Simulation summary

r2SCAN meta-GGA run on In5AlAs6 (Pm), neutral arsenic on the indium site (As_In) (site 3 of 5), supercell size: 24 atoms, reference: pure elements finished: formation energy E_f = 2.0 eV
GGA-PBEsol run on Mo6GaSi (Pm-3), tungsten on the molybdenum site (W_Mo), site fraction 1/24 finished: ΔE_sub = 0.3 eV
GGA-PBEsol run on ScCu2Al3 (P6/mmm), Hf substituting for Sc, 11.1% Hf finished: average DOS within approximately ±0.4 eV of the Fermi level = 0.319 states/eV per atom
rVV10 run on CaI2 (R-3m), sheet, 4 layers finished: conduction band minimum below the vacuum level = 3.2 eV